Simulation summary

[rev-vdW-DF2] AlB5N6 (P-62m) (remark: doubtful: the cell and its end members may not have kept one structure): energy of mixing from BN and AlN in the P-6m2 structure = 158.6 meV/atom
[PET-OMAD-S (machine-learned potential)] Zn6S4SeTe (P3m1), neutral Zn vacancy (site 3 of 6), 36-atom cell, from the pure elements: formation energy = 3.0 eV